Computed values

polar orthorhombic (Pca21) ZrO2 with Y on 6.25% of the cation sites and Nb on 6.25% of the cation sites (clamped to the polar phase's (001) plane at 0% biaxial strain, in its own lowest orientation, one quasi-random Zr28Y2Nb2O64 cell) was studied in DFT-PBEsol (remark: not checked against measurements), where its energy relative to the polar orthorhombic Pca2_1 film equals 0.0 meV per formula unit.
Within rev-vdW-DF2, CH3N(CH)CHCN(CH3)CH3 adsorbed on Co(0001) is found to have a closest C(ads)–Co(surf) contact of 1.89 Å, a closest N(ads)–Co(surf) contact of 2.02 Å, a length of the longest C-N bond within the adsorbed species of 1.48 Å and a carbon–carbon bond length in the adsorbate of 1.42 Å.
The Ir interstitial (Ir_i) in β-silicon nitride (total magnetic moment 1 μB for q = -2 and 0 μB for q = -3, metastable configuration at q = -3) was studied in DD-r2SCAN (remark: one charge is never the lowest (negative U)), where its (2-/3-) thermodynamic transition level above the valence band edge equals 5.09 eV and its (2-/3-) thermodynamic transition level below the conduction band edge equals 1.86 eV.
fluorine interstitial (F_i) in amorphous Ga-Zn oxide with Ga:Zn = 5:1 (site where it relaxes to a fluoride ion in charge state -1, F coordinated to two Ga atoms at 1.94 and 2.02 Å, E_F at the CBM, relative to ½F2) was studied in DFT-HSE06 (remark: a learned potential made the glass; not checked against measurements; one site in one model), where its ΔE_f (charge -1) equals -3.68 eV.